Relaxed structures from a DFT study of the reaction O-H* + Mn(EtCp)2 → O-Mn(EtCp)* + EtCpH (first ligand exchange) on hydroxylated α-Al2O3(0001), with 15.3 bridging OH per nm²

They can include metastable forms and reference structures, such as a clean host or a free molecule. Learned potentials proposed many of the starting structures, and made any amorphous part.

A slab (Al49C14H39MnO84, net moment 1 μB), relaxed in r2SCAN+rVV10 with the first 35 atoms held:
187
Lattice="12.5758 0 0 -6.2879 10.891 0 0 0 25" pbc="T T F"
Al 0.001 0 6
Al 8.085 1.556 6
Al 3.594 3.112 6
Al -0.897 4.668 6
Al 7.187 6.224 6
Al 2.696 7.78 6
Al -1.796 9.335 6
O 11.002 0.59 6.137
O 1.299 1.069 6.137
O 3.871 1.453 6.137
O 6.511 2.146 6.137
O 9.383 2.625 6.137
O -0.621 3.009 6.137
O 2.019 3.702 6.137
O 4.892 4.181 6.137
O 7.464 4.565 6.137
O -2.472 5.258 6.137
O 0.401 5.737 6.137
O 2.972 6.121 6.137
O 5.612 6.814 6.137
O -4.091 7.293 6.137
O -1.519 7.677 6.137
O 1.121 8.369 6.137
O 3.994 8.848 6.137
O 6.565 9.233 6.137
O -3.37 9.925 6.137
O -0.498 10.404 6.137
O 2.074 10.789 6.137
Al 5.391 1.038 7.002
Al 0.899 2.594 7.002
Al 8.984 4.149 7.002
Al 4.492 5.705 7.002
Al 0.001 7.261 7.002
Al -4.491 8.817 7.002
Al 3.594 10.373 7.002
Al 2.695 0.519 7.281
Al 10.78 2.075 7.281
Al 6.289 3.631 7.281
Al 1.797 5.186 7.28
Al -2.694 6.743 7.281
Al 5.391 8.299 7.28
Al 0.899 9.855 7.28
O 4.275 0.066 8.28
O 6.788 0.56 8.277
O 9.598 0.933 8.279
O -0.216 1.621 8.282
O 2.297 2.115 8.277
O 5.106 2.489 8.278
O 7.868 3.177 8.281
O 10.382 3.671 8.279
O 0.614 4.045 8.279
O 3.377 4.733 8.28
O 5.891 5.227 8.278
O 8.7 5.6 8.279
O -1.114 6.289 8.281
O 1.399 6.782 8.277
O 4.209 7.156 8.277
O 6.97 7.844 8.281
O -3.092 8.338 8.278
O -0.284 8.712 8.278
O 2.478 9.401 8.279
O 4.993 9.895 8.277
O -4.775 10.268 8.279
Al 3.593 3.11 9.15
Al 2.697 7.778 9.145
Al 8.086 1.555 9.151
Al -0.897 4.666 9.153
Al 7.188 6.222 9.151
Al -1.795 9.334 9.151
Al -6.286 10.889 9.152
Al 5.387 1.039 9.611
Al 0.895 2.594 9.612
Al 8.981 4.15 9.613
Al 4.49 5.705 9.61
Al -0.004 7.261 9.611
Al -4.493 8.817 9.612
Al 3.591 10.375 9.61
O 8.358 0.123 10.459
O 11.186 0.478 10.47
O 1.113 0.965 10.467
O 3.868 1.676 10.463
O 6.693 2.034 10.468
O 9.197 2.52 10.467
O -0.622 3.233 10.467
O 2.201 3.588 10.466
O 4.706 4.076 10.465
O 7.461 4.789 10.463
O -2.288 5.146 10.47
O 0.214 5.633 10.467
O 2.97 6.344 10.461
O 5.794 6.701 10.472
O 8.299 7.187 10.465
O -1.52 7.9 10.466
O 1.302 8.256 10.465
O 3.81 8.743 10.46
O 6.564 9.457 10.464
O -3.187 9.812 10.469
O -0.685 10.299 10.464
Al 2.697 0.517 11.389
Al 10.78 2.073 11.391
Al 6.289 3.629 11.388
Al 1.795 5.185 11.387
Al -2.693 6.74 11.39
Al 5.392 8.299 11.389
Al 0.897 9.855 11.382
Al 12.557 0.024 11.723
Al 8.062 1.577 11.723
Al 3.571 3.129 11.719
Al -0.92 4.687 11.726
Al 7.168 6.243 11.722
Al 2.675 7.796 11.708
Al -1.818 9.354 11.722
O 6.935 0.444 12.606
O 9.603 1.096 12.567
O -0.423 1.542 12.632
O 2.448 2 12.612
O 5.111 2.66 12.571
O 7.661 3.098 12.629
O -2.047 3.555 12.611
O 0.621 4.216 12.576
O 3.172 4.657 12.612
O 6.041 5.113 12.61
H 3.922 5.275 12.595
O 8.708 5.768 12.568
O -1.319 6.209 12.632
O 1.558 6.67 12.616
O 4.21 7.338 12.577
O 6.771 7.768 12.622
O -2.942 8.222 12.613
H 7.528 8.38 12.641
O -0.277 8.884 12.577
O 2.283 9.333 12.596
O 5.15 9.78 12.615
H 3.029 9.956 12.613
O -4.767 10.435 12.57
O -2.218 10.877 12.627
H 4.823 0.601 12.65
H 0.328 2.159 12.658
H 8.415 3.712 12.654
H -0.566 6.824 12.657
H 7.316 0.163 13.442
H 2.846 1.717 13.439
H -1.662 3.272 13.444
H 6.431 4.819 13.438
H 1.959 6.388 13.445
H -2.543 7.935 13.439
H 5.564 9.486 13.431
H 9.756 1.346 13.479
H 5.271 2.914 13.48
H 0.782 4.501 13.476
H 8.865 6.029 13.476
H 4.301 7.629 13.487
H -0.148 9.17 13.483
H -4.598 10.695 13.475
H 4.468 5.681 14.486
H 1.786 8.384 14.49
H 3.884 9.948 14.872
H 6.107 7.769 15.001
H 7.576 5.768 15.314
H 8.413 0.758 15.416
C 4.379 5.705 15.561
H -4.141 7.292 15.604
C 1.819 8.309 15.568
H 10.036 1.413 15.701
C 3.62 10.142 15.915
C 9.314 0.658 16.027
H 2.711 4.276 15.95
C 7.64 6.639 15.972
H 0.332 6.716 16.048
C 6.301 7.382 16.005
C 3.443 4.969 16.339
C 5.18 6.488 16.428
C 1.07 7.428 16.392
C 2.672 9.087 16.39
H 4.546 10.097 16.498
Mn 3.092 6.992 16.716
H 6.374 8.236 16.685
H 7.921 6.279 16.964
H 9.034 0.889 17.056
C 3.667 5.298 17.714
C 1.455 7.662 17.749
C 2.453 8.689 17.74
C 4.74 6.244 17.759
H 3.143 4.888 18.564
H 5.155 6.696 18.648
H 1.047 7.178 18.624
H 2.95 9.103 18.606

A slab (Al49C14H39MnO84, net moment 1 μB), relaxed in r2SCAN+rVV10 with the first 35 atoms held:
187
Lattice="12.5758 0 0 -6.2879 10.891 0 0 0 25" pbc="T T F"
Al 0.001 0 6
Al 8.085 1.556 6
Al 3.594 3.112 6
Al -0.897 4.668 6
Al 7.187 6.224 6
Al 2.696 7.78 6
Al -1.796 9.335 6
O 11.002 0.59 6.137
O 1.299 1.069 6.137
O 3.871 1.453 6.137
O 6.511 2.146 6.137
O 9.383 2.625 6.137
O -0.621 3.009 6.137
O 2.019 3.702 6.137
O 4.892 4.181 6.137
O 7.464 4.565 6.137
O -2.472 5.258 6.137
O 0.401 5.737 6.137
O 2.972 6.121 6.137
O 5.612 6.814 6.137
O -4.091 7.293 6.137
O -1.519 7.677 6.137
O 1.121 8.369 6.137
O 3.994 8.848 6.137
O 6.565 9.233 6.137
O -3.37 9.925 6.137
O -0.498 10.404 6.137
O 2.074 10.789 6.137
Al 5.391 1.038 7.002
Al 0.899 2.594 7.002
Al 8.984 4.149 7.002
Al 4.492 5.705 7.002
Al 0.001 7.261 7.002
Al -4.491 8.817 7.002
Al 3.594 10.373 7.002
Al 2.695 0.519 7.281
Al 10.78 2.075 7.281
Al 6.289 3.631 7.281
Al 1.797 5.187 7.28
Al -2.694 6.743 7.281
Al 5.39 8.299 7.281
Al 0.899 9.855 7.28
O 4.275 0.065 8.28
O 6.789 0.559 8.278
O 9.598 0.933 8.28
O -0.216 1.621 8.282
O 2.297 2.114 8.277
O 5.106 2.488 8.278
O 7.868 3.177 8.282
O 10.382 3.67 8.279
O 0.614 4.044 8.278
O 3.377 4.733 8.28
O 5.891 5.227 8.278
O 8.699 5.6 8.279
O -1.114 6.289 8.28
O 1.399 6.783 8.277
O 4.209 7.156 8.277
O 6.969 7.845 8.281
O -3.093 8.338 8.277
O -0.284 8.712 8.278
O 2.479 9.401 8.28
O 4.992 9.895 8.278
O -4.775 10.268 8.279
Al 3.594 3.11 9.149
Al 2.697 7.779 9.147
Al -1.795 9.334 9.149
Al 8.086 1.555 9.152
Al -0.897 4.667 9.151
Al 7.188 6.222 9.151
Al -6.287 10.889 9.153
Al 5.387 1.038 9.611
Al 0.895 2.593 9.611
Al 8.981 4.149 9.612
Al 4.49 5.705 9.61
Al -0.002 7.262 9.611
Al -4.495 8.818 9.611
Al 3.591 10.375 9.612
O 8.359 0.122 10.465
O 11.185 0.478 10.471
O 1.112 0.964 10.468
O 3.868 1.676 10.463
O 6.694 2.034 10.47
O 9.197 2.52 10.468
O -0.621 3.233 10.467
O 2.2 3.587 10.467
O 4.707 4.074 10.463
O 7.461 4.788 10.465
O -2.288 5.145 10.468
O 0.214 5.632 10.464
O 2.971 6.345 10.459
O 5.794 6.699 10.472
O 8.299 7.186 10.464
O -1.522 7.9 10.462
O 1.303 8.259 10.466
O 3.809 8.744 10.462
O 6.563 9.457 10.464
O -3.188 9.813 10.466
O -0.685 10.299 10.464
Al 2.695 0.518 11.388
Al 10.781 2.074 11.39
Al 6.288 3.629 11.389
Al 1.798 5.185 11.389
Al -2.694 6.741 11.386
Al 5.393 8.298 11.389
Al 0.897 9.854 11.388
Al 12.554 0.022 11.726
Al 8.062 1.576 11.725
Al 3.572 3.129 11.717
Al -0.918 4.687 11.721
Al 7.166 6.242 11.722
Al 2.677 7.794 11.711
Al -1.821 9.355 11.718
O 6.936 0.443 12.61
O 9.603 1.1 12.573
O -0.423 1.543 12.632
O 2.449 2.001 12.615
O 5.111 2.66 12.572
O 7.662 3.098 12.629
O -2.043 3.557 12.614
O 0.619 4.222 12.585
O 3.174 4.655 12.604
O 6.043 5.113 12.619
H 3.923 5.275 12.613
O 8.708 5.767 12.569
O -1.316 6.214 12.623
O 1.553 6.667 12.6
H -0.569 6.837 12.626
O 4.213 7.334 12.576
O 6.772 7.767 12.619
O -2.944 8.223 12.609
H 7.525 8.381 12.641
O -0.283 8.884 12.57
O 2.282 9.324 12.615
O 5.145 9.779 12.617
H 3.033 9.942 12.637
O -4.767 10.436 12.569
O -2.22 10.877 12.626
H 4.822 0.6 12.65
H 0.33 2.158 12.661
H 8.416 3.712 12.651
H 7.314 0.165 13.447
H 2.855 1.708 13.435
H -1.64 3.271 13.437
H 6.446 4.812 13.437
H -2.552 7.948 13.441
H 5.544 9.491 13.442
H 9.767 1.365 13.477
H 5.26 2.927 13.479
H 0.769 4.538 13.478
H 8.875 6.029 13.474
H 1.905 6.408 13.459
H 4.324 7.656 13.472
H -0.17 9.145 13.485
H -4.598 10.689 13.475
H 1.528 8.418 14.452
H 4.305 5.819 14.635
H -0.21 6.392 14.876
H 2.405 4.011 15.049
H 6.055 7.41 15.028
C 1.187 8.051 15.412
H 4.738 8.51 15.467
C 3.888 5.571 15.599
C 0.305 6.958 15.641
C 2.858 4.617 15.821
C 5.642 8.015 15.837
H 3.099 9.901 15.946
H 6.375 8.79 16.072
H 7.267 0.319 16.259
Mn 2.145 6.466 16.526
C 1.617 8.562 16.659
C 4.26 6.141 16.84
C 2.49 9.761 16.843
C 7.95 0.134 17.092
C 0.189 6.783 17.055
C 5.311 7.183 17.07
H 8.592 1.009 17.205
C 2.584 4.587 17.223
H 6.223 6.685 17.422
H -0.43 6.058 17.562
H 1.877 3.945 17.725
C 1.012 7.776 17.681
H 3.181 9.605 17.678
C 3.451 5.541 17.848
H 4.993 7.834 17.891
H 7.345 0.034 17.995
H 1.138 7.922 18.745
H 3.503 5.761 18.905

A slab (Al49C14H39MnO84, net moment 1 μB), relaxed in r2SCAN+rVV10 with the first 35 atoms held:
187
Lattice="12.5758 0 0 -6.2879 10.891 0 0 0 25" pbc="T T F"
Al 0.001 0 6
Al 8.085 1.556 6
Al 3.594 3.112 6
Al -0.897 4.668 6
Al 7.187 6.224 6
Al 2.696 7.78 6
Al -1.796 9.335 6
O 11.002 0.59 6.137
O 1.299 1.069 6.137
O 3.871 1.453 6.137
O 6.511 2.146 6.137
O 9.383 2.625 6.137
O -0.621 3.009 6.137
O 2.019 3.702 6.137
O 4.892 4.181 6.137
O 7.464 4.565 6.137
O -2.472 5.258 6.137
O 0.401 5.737 6.137
O 2.972 6.121 6.137
O 5.612 6.814 6.137
O -4.091 7.293 6.137
O -1.519 7.677 6.137
O 1.121 8.369 6.137
O 3.994 8.848 6.137
O 6.565 9.233 6.137
O -3.37 9.925 6.137
O -0.498 10.404 6.137
O 2.074 10.789 6.137
Al 5.391 1.038 7.002
Al 0.899 2.594 7.002
Al 8.984 4.149 7.002
Al 4.492 5.705 7.002
Al 0.001 7.261 7.002
Al -4.491 8.817 7.002
Al 3.594 10.373 7.002
Al 2.696 0.518 7.28
Al 10.777 2.074 7.282
Al 6.291 3.628 7.282
Al 1.797 5.188 7.278
Al -2.695 6.742 7.28
Al 5.392 8.299 7.279
Al 0.898 9.858 7.282
O 4.274 0.068 8.281
O 6.786 0.557 8.276
O 9.598 0.932 8.278
O -0.216 1.625 8.285
O 2.293 2.118 8.279
O 5.104 2.49 8.277
O 7.873 3.176 8.277
O 10.388 3.668 8.281
O 0.613 4.049 8.287
O 3.376 4.732 8.284
O 5.89 5.224 8.279
O 8.704 5.597 8.278
O -1.114 6.292 8.281
O 1.4 6.785 8.28
O 4.211 7.156 8.271
O 6.973 7.841 8.278
O -3.09 8.336 8.275
O -0.286 8.711 8.282
O 2.477 9.401 8.277
O 4.993 9.896 8.275
O -4.777 10.269 8.276
Al 3.598 3.105 9.146
Al 2.701 7.789 9.139
Al 8.083 1.554 9.161
Al -0.907 4.67 9.152
Al 7.196 6.216 9.155
Al -1.802 9.339 9.155
Al 6.287 10.888 9.151
Al 5.391 1.033 9.625
Al 0.891 2.587 9.605
Al 8.979 4.138 9.62
Al 4.51 5.703 9.598
Al -0.009 7.286 9.605
Al -4.494 8.808 9.607
Al 3.59 10.383 9.617
O 6.696 2.04 10.448
O 2.986 6.36 10.439
O -3.19 9.804 10.449
O 8.357 0.118 10.458
O 11.191 0.48 10.47
O 1.108 0.966 10.472
O 3.847 1.681 10.458
O 9.21 2.516 10.467
O -0.595 3.236 10.501
O 2.197 3.601 10.474
O 4.693 4.076 10.477
O 7.456 4.785 10.458
O -2.277 5.136 10.47
O 0.208 5.652 10.464
O 5.802 6.697 10.458
O 8.297 7.177 10.46
O -1.523 7.889 10.481
O 1.306 8.257 10.483
O 3.825 8.741 10.45
O 6.565 9.45 10.457
O -0.688 10.281 10.468
Al 1.808 5.236 11.258
Al 2.69 0.506 11.368
Al 10.782 2.071 11.421
Al 6.292 3.618 11.41
Al -2.718 6.722 11.389
Al 5.414 8.283 11.39
Al 0.904 9.867 11.422
Al 8.056 1.564 11.74
Al 3.599 3.129 11.723
Al -0.895 4.695 11.737
Al 7.155 6.224 11.732
Al 2.738 7.831 11.709
Al -1.816 9.343 11.724
Al 6.249 10.872 11.721
O 4.242 7.298 12.543
O 6.906 0.443 12.56
O 9.607 1.108 12.56
O 2.387 2.079 12.625
O 5.104 2.709 12.572
O 7.666 3.107 12.595
O -1.989 3.558 12.616
H 8.404 3.736 12.619
O 0.718 4.351 12.632
O 3.167 4.727 12.597
O 6.008 5.119 12.593
H 3.969 5.292 12.636
O 8.692 5.742 12.557
O -1.372 6.183 12.646
O 1.609 6.682 12.628
O 6.78 7.759 12.617
O -2.969 8.218 12.586
H 7.546 8.356 12.629
O -0.283 8.844 12.645
O 2.276 9.308 12.611
O 5.129 9.745 12.595
O -4.769 10.456 12.551
O -2.267 10.87 12.581
O -0.444 1.468 12.673
H 1.047 3.438 12.668
H 2.985 9.964 12.707
H 4.789 0.545 12.751
H 0.411 1.893 12.799
H -0.813 6.952 12.793
H 0.836 7.257 12.756
H 7.036 0.314 13.527
H 9.724 1.271 13.498
H 2.75 1.814 13.48
H 5.374 2.409 13.457
H -1.748 3.322 13.515
H 6.276 4.794 13.456
H 8.881 5.93 13.476
H 4.358 7.488 13.475
H -2.706 8.022 13.487
H -0.182 9.29 13.509
H 5.468 9.492 13.457
H -4.542 10.583 13.472
Mn 1.86 5.261 14.097
H 8.973 2.9 14.758
H 9.409 0.362 15.148
H 0.267 2.439 15.112
C 5.095 1.152 15.427
H 4.127 1.641 15.449
H -1.734 9.887 15.371
C -0.968 10.654 15.41
C 6.349 1.8 15.532
H 1.942 2.034 15.469
C 0.424 10.443 15.486
C 7.356 0.813 15.569
H 6.506 2.868 15.628
H 0.938 9.491 15.557
C 9.293 2.457 15.706
C 1.47 4.093 15.732
H -0.529 5.118 15.691
C 8.824 1.008 15.822
H 10.382 2.532 15.797
C 1.096 2.646 15.801
H 3.714 4.097 15.83
C 2.789 4.661 15.801
C 0.548 5.194 15.768
C 1.277 6.393 15.843
H 0.853 7.387 15.814
C 2.663 6.086 15.854
H 3.467 6.806 15.931
H 8.858 3.065 16.501
H 9.084 0.646 16.825
H 0.415 1.163 17.241
C 0.701 2.216 17.215
H -0.142 2.807 17.576
H 1.533 2.361 17.906

A slab (Al49C14H39MnO84, net moment 5 μB), relaxed in r2SCAN+rVV10 with the first 35 atoms held:
187
Lattice="12.5758 0 0 -6.2879 10.891 0 0 0 25" pbc="T T F"
Al 0.001 0 6
Al 8.085 1.556 6
Al 3.594 3.112 6
Al -0.897 4.668 6
Al 7.187 6.224 6
Al 2.696 7.78 6
Al -1.796 9.335 6
O 11.002 0.59 6.137
O 1.299 1.069 6.137
O 3.871 1.453 6.137
O 6.511 2.146 6.137
O 9.383 2.625 6.137
O -0.621 3.009 6.137
O 2.019 3.702 6.137
O 4.892 4.181 6.137
O 7.464 4.565 6.137
O -2.472 5.258 6.137
O 0.401 5.737 6.137
O 2.972 6.121 6.137
O 5.612 6.814 6.137
O -4.091 7.293 6.137
O -1.519 7.677 6.137
O 1.121 8.369 6.137
O 3.994 8.848 6.137
O 6.565 9.233 6.137
O -3.37 9.925 6.137
O -0.498 10.404 6.137
O 2.074 10.788 6.137
Al 5.39 1.038 7.002
Al 0.899 2.594 7.002
Al 8.984 4.149 7.002
Al 4.492 5.705 7.002
Al 0.001 7.261 7.002
Al -4.49 8.817 7.002
Al 3.594 10.373 7.002
Al 2.695 0.519 7.281
Al 10.78 2.075 7.281
Al 6.289 3.631 7.281
Al 1.797 5.187 7.281
Al -2.694 6.743 7.281
Al 5.391 8.298 7.281
Al 0.898 9.855 7.28
O 4.275 0.066 8.281
O 6.788 0.559 8.278
O 9.598 0.933 8.279
O -0.216 1.621 8.281
O 2.297 2.115 8.278
O 5.106 2.489 8.278
O 7.869 3.177 8.28
O 10.382 3.671 8.279
O 0.614 4.045 8.279
O 3.377 4.733 8.28
O 5.891 5.227 8.278
O 8.7 5.601 8.279
O -1.114 6.289 8.281
O 1.399 6.783 8.277
O 4.208 7.156 8.278
O 6.971 7.844 8.281
O -3.092 8.338 8.279
O -0.284 8.712 8.279
O 2.479 9.401 8.28
O 4.992 9.894 8.278
O -4.775 10.268 8.279
Al 2.696 7.778 9.146
Al 8.085 1.555 9.151
Al 3.594 3.11 9.15
Al -0.897 4.666 9.152
Al 7.189 6.222 9.151
Al -1.796 9.334 9.152
Al -6.286 10.889 9.151
Al 5.387 1.039 9.612
Al 0.896 2.593 9.612
Al 8.981 4.15 9.612
Al 4.491 5.705 9.61
Al -0.004 7.263 9.611
Al -4.493 8.817 9.613
Al 3.591 10.374 9.61
O 8.36 0.122 10.463
O 11.185 0.478 10.469
O 1.112 0.963 10.467
O 3.868 1.677 10.464
O 6.695 2.034 10.466
O 9.198 2.52 10.466
O -0.621 3.233 10.466
O 2.202 3.59 10.466
O 4.705 4.075 10.465
O 7.462 4.788 10.461
O -2.287 5.146 10.469
O 0.213 5.633 10.465
O 2.97 6.344 10.46
O 5.796 6.702 10.468
O 8.299 7.187 10.469
O -1.521 7.9 10.466
O 1.303 8.258 10.466
O 3.809 8.742 10.462
O 6.564 9.455 10.465
O -3.187 9.813 10.47
O -0.686 10.3 10.467
Al 2.696 0.518 11.391
Al 10.781 2.073 11.389
Al 6.29 3.63 11.388
Al 1.794 5.186 11.381
Al -2.693 6.741 11.392
Al 5.393 8.295 11.387
Al 0.895 9.855 11.386
Al 12.555 0.019 11.723
Al 8.063 1.578 11.722
Al 3.573 3.131 11.72
Al -0.921 4.688 11.724
Al 7.168 6.24 11.722
Al 2.675 7.798 11.71
Al -1.82 9.355 11.725
O 6.934 0.447 12.606
O 9.603 1.099 12.571
O -0.424 1.539 12.632
O 2.443 2.003 12.604
O 5.113 2.657 12.568
O 7.659 3.095 12.627
O -2.043 3.554 12.612
O 0.622 4.216 12.573
O 3.171 4.661 12.615
O 6.038 5.112 12.597
H 3.915 5.289 12.606
O 8.708 5.764 12.567
O -1.318 6.209 12.631
O 1.55 6.672 12.604
O 4.21 7.323 12.569
O 6.762 7.76 12.634
O -2.943 8.222 12.612
O -0.277 8.884 12.575
O 2.284 9.332 12.607
O 5.138 9.776 12.602
H 3.034 9.952 12.603
O -4.771 10.435 12.572
O -2.222 10.877 12.629
H 4.818 0.603 12.65
H 0.331 2.152 12.655
H 8.407 3.716 12.658
H -0.569 6.828 12.652
H 7.515 8.376 12.659
H 7.306 0.174 13.448
H 2.818 1.729 13.444
H -1.65 3.271 13.441
H 1.94 6.394 13.438
H -2.559 7.942 13.447
H 5.51 9.502 13.443
H 9.766 1.366 13.475
H 5.312 2.878 13.478
H 0.786 4.492 13.474
H 6.385 4.842 13.452
H 8.877 5.995 13.48
H 4.37 7.575 13.48
H -0.143 9.138 13.489
H -4.607 10.691 13.48
H 4.355 4.643 14.596
H 1.829 8.562 14.589
H 3.599 10.178 14.792
H 6.029 6.739 14.871
H 2.47 3.314 15.189
H 0.563 6.285 15.279
H 3.845 2.228 15.394
C 4.691 5.061 15.533
C 1.748 8.154 15.591
C 5.547 6.199 15.679
C 4.032 10.278 15.789
H 10.782 0.375 15.858
C 2.983 2.667 15.905
H 4.832 9.533 15.88
C 1.094 6.941 15.956
H 2.306 1.855 16.176
Mn 3.465 6.829 16.338
C 4.318 4.61 16.827
C 2.273 8.747 16.78
H 2.235 10.875 16.805
C 2.976 10.069 16.873
C 3.427 3.443 17.139
C 5.695 6.441 17.071
C 1.223 6.776 17.353
H 6.288 7.226 17.517
H 2.542 3.788 17.687
H 3.951 2.768 17.824
C 4.937 5.471 17.77
H 0.843 5.948 17.933
C 1.949 7.883 17.86
H 3.431 10.162 17.863
H 4.837 5.401 18.844
H 2.212 8.051 18.895

A slab (Al49C7H29MnO84, net moment 1 μB), relaxed in r2SCAN+rVV10 with the first 35 atoms held:
170
Lattice="12.5758 0 0 -6.2879 10.891 0 0 0 25" pbc="T T F"
Al 0.001 0 6
Al 8.085 1.556 6
Al 3.594 3.112 6
Al -0.897 4.668 6
Al 7.187 6.224 6
Al 2.696 7.78 6
Al -1.796 9.335 6
O 11.002 0.59 6.137
O 1.299 1.069 6.137
O 3.871 1.453 6.137
O 6.511 2.146 6.137
O 9.383 2.625 6.137
O -0.621 3.009 6.137
O 2.019 3.702 6.137
O 4.892 4.181 6.137
O 7.464 4.565 6.137
O -2.472 5.258 6.137
O 0.401 5.737 6.137
O 2.972 6.121 6.137
O 5.612 6.814 6.137
O -4.091 7.293 6.137
O -1.519 7.677 6.137
O 1.121 8.369 6.137
O 3.994 8.848 6.137
O 6.565 9.233 6.137
O -3.37 9.925 6.137
O -0.498 10.404 6.137
O 2.074 10.789 6.137
Al 5.391 1.038 7.002
Al 0.899 2.594 7.002
Al 8.984 4.149 7.002
Al 4.492 5.705 7.002
Al 0.001 7.261 7.002
Al -4.491 8.817 7.002
Al 3.594 10.373 7.002
Al 2.695 0.517 7.281
Al 10.779 2.074 7.282
Al 6.291 3.63 7.28
Al 1.796 5.19 7.278
Al -2.694 6.744 7.28
Al 5.39 8.297 7.28
Al 0.9 9.854 7.282
O 4.271 0.071 8.286
O 6.786 0.561 8.28
O 9.599 0.933 8.28
O -0.216 1.62 8.284
O 2.295 2.115 8.285
O 5.104 2.49 8.285
O 7.87 3.174 8.283
O 10.386 3.666 8.283
O 0.613 4.039 8.28
O 3.379 4.728 8.274
O 5.894 5.222 8.279
O 8.703 5.597 8.28
O -1.121 6.292 8.272
O 1.399 6.785 8.273
O 4.214 7.157 8.271
O 6.974 7.841 8.281
O -3.094 8.341 8.277
O -0.289 8.717 8.275
O 2.481 9.403 8.277
O 4.993 9.892 8.276
O -4.777 10.269 8.281
Al 3.593 3.115 9.143
Al -0.902 4.673 9.149
Al 6.284 10.885 9.149
Al 8.088 1.551 9.155
Al 7.196 6.219 9.152
Al 2.701 7.784 9.163
Al -1.798 9.335 9.155
Al 5.386 1.04 9.616
Al 0.893 2.59 9.606
Al 8.986 4.143 9.618
Al 4.504 5.711 9.597
Al -0.005 7.276 9.606
Al -4.494 8.808 9.613
Al 3.586 10.362 9.617
O 0.191 5.619 10.423
O 2.989 6.344 10.416
O 1.305 8.27 10.444
O 8.358 0.124 10.464
O 11.184 0.468 10.47
O 1.105 0.961 10.474
O 3.853 1.688 10.476
O 6.69 2.037 10.473
O 9.203 2.517 10.476
O -0.603 3.216 10.495
O 2.195 3.609 10.477
O 4.7 4.083 10.477
O 7.467 4.782 10.467
O -2.282 5.129 10.475
O 5.809 6.692 10.461
O 8.311 7.181 10.47
O -1.524 7.905 10.458
O 3.801 8.737 10.471
O 6.556 9.44 10.462
O -3.191 9.812 10.469
O -0.694 10.305 10.471
Al 1.784 5.27 11.297
Al 2.682 0.511 11.373
Al 10.787 2.06 11.402
Al 6.294 3.628 11.395
Al -2.668 6.735 11.391
Al 5.37 8.266 11.391
Al 0.902 9.852 11.387
Al 8.066 1.573 11.73
Al 3.576 3.149 11.705
Al -0.891 4.671 11.734
Al 7.182 6.237 11.722
Al -1.819 9.366 11.735
Al 6.243 10.85 11.716
Al 2.628 7.766 11.774
O 1.536 6.61 12.525
O 4.214 7.288 12.542
O 4.036 0.016 12.621
O 6.929 0.452 12.602
O 9.608 1.099 12.573
O 2.367 2.075 12.614
O 5.089 2.662 12.58
O 7.66 3.095 12.634
O -1.992 3.535 12.631
O 6.045 5.109 12.61
O 8.725 5.76 12.573
O -1.282 6.202 12.609
H -0.479 6.759 12.636
O 6.767 7.751 12.628
O -2.926 8.217 12.624
H 7.52 8.364 12.643
O -0.275 8.897 12.553
O 2.259 9.318 12.635
O 5.121 9.737 12.608
O -4.768 10.442 12.554
H 4.797 0.621 12.655
O -0.44 1.458 12.659
H 0.413 1.902 12.711
H 1.076 3.429 12.712
H 8.404 3.72 12.66
O 0.696 4.318 12.658
O 3.183 4.676 12.654
H 3.937 5.299 12.659
H 3.027 9.914 12.655
H 7.284 0.159 13.444
H 6.426 4.834 13.448
H -2.506 7.923 13.437
H 9.775 1.336 13.485
H 2.715 1.811 13.471
H 5.251 2.923 13.486
H -1.621 3.274 13.478
H 8.879 6.027 13.479
H 4.353 7.431 13.478
H -0.025 8.989 13.471
H 5.478 9.452 13.451
H -4.562 10.569 13.478
Mn 1.831 5.461 14.035
H -0.078 2.563 14.943
H -1.289 4.807 15.139
H 0.008 7.176 15.421
H 2.64 7.789 15.351
C 2.221 6.805 15.515
C 0.83 6.493 15.594
C 2.941 5.581 15.719
C 0.679 5.111 15.842
H 4.017 5.475 15.771
H 11.009 2.453 15.891
C -0.568 2.897 15.86
C -0.645 4.416 15.935
C 1.976 4.533 15.928
H 2.19 3.495 16.138
H -0.007 2.488 16.703
H -1.124 4.704 16.878
